optB88-vdW run on CaAu2Si [R-3m], on the lattice of CaCu2Si finished: near-Fermi-level density of states (DOS, window half-width ≈ 0.2 eV) = 0.379 states/eV per atom, average band velocity magnitude at E_F = 8.372 10⁵ m/s